Calculated properties

r2SCAN+rVV10 run on Ru(0001), with a quarter layer of O in hcp hollows (2×2), C atom (in C8H13Pt; bonded to 3 H and Pt; one of 2 alike) of the adsorbed product of the step Pt(MeCp)Me3 → Pt(MeCp)Me2* + Me*, coverage 0.99 per nm² (remark: the product may have lower forms) finished: r(C-H) = 1.09 Å, r(C-Pt) = 2.08 Å, height relative to the topmost heavy atom of the surface before adsorption = 1.8 Å
RPBE//rev-vdW-DF2 run on CH on Si-terminated RhSi(011) (MnP prototype, axes b < a < c) (remark: the same calculation in rev-vdW-DF2 missed its lab check) finished: formation energy referenced to gas-phase CH4 and H2 = 2.29 eV
BEEF-vdW on rescaled rev-vdW-DF2 geometries run on single Ga-for-Mo substitution 0.6 Å under the terminating Si plane of Mo3Si(110) (remark: the same calculation in rev-vdW-DF2 missed its lab check on pure metals) finished: ΔE_sub (Ga from GaH3(g) − 3/2 H2(g), Mo to Mo(s)) = -0.63 eV, solute segregation energy (zero at the corresponding site 4.1 Å deep, negative where this site is more stable) = -0.79 eV
transition-state theory on CCSD(T)//PBE0-D3(BJ) run on gas-phase reaction SnCl4 + NH3 → SnCl3(NH2) + HCl (remark: not checked against measurements; the saddle lies below the separated products; the barrier from the reactants' complex may be much higher) finished: lg(k′/s⁻¹) at 200 °C and 100 Pa coreactant partial pressure, pseudo-first-order = -3.9, lg(k′/s⁻¹) at 300 °C and 100 Pa coreactant partial pressure, pseudo-first-order = -2.7, lg(k′/s⁻¹) at 400 °C and 100 Pa coreactant partial pressure, pseudo-first-order = -1.8
r2SCAN+rVV10 run on GaMe3 adsorbed on bare W(110), coverage 0.88 per nm², reacted: split into GaCH3 (on W) and 2 × CH3 (on W), 2 Ga-C bonds opened (remark: this method missed its lab check; other products may be lower) finished: reactive chemisorption energy, gas-phase reference (negative = exothermic) = -4.18 eV
hybrid DFT (HSE06) run on InGaZnO4 (P2/m), Re on Ga's site, with its cations ordered, net spin 2 μB at charge +2 and 3 μB at charge +1 finished: mass-weighted displacement ΔQ between charge states +2 and +1 = 3.83 amu^½ Å, largest atom displacement on changing charge state, +2/+1 = 0.21 Å
r2SCAN ΔSCF run on amorphous In-Ga-Zn-O (In:Ga:Zn = 4:2:3), Zn atom (with a share of the trapped electrons; neighbours O at 1.93, 1.95 and 2.08 Å; nearest metal Ga at 2.53 Å; 1.68 Å from the defect) at an O vacancy (charge 0; the missing O was bonded to 1 In, 1 Ga and 1 Zn; nearest metals Ga at 1.6 Å, Zn at 1.7 Å, In at 2.3 Å, In at 3.0 Å and Zn at 3.1 Å) (remark: not checked against measurements; a learned potential made the glass) finished: Zn 2p BE shift vs. mean Zn BE of the defect-free film = -0.17 eV
DFT (r2SCAN) run on NiAl (Pm-3m), Cu on Al's site (remark: not checked against measurements) finished: solution energy of Cu relative to bulk Cu and bulk Al = 1.22 eV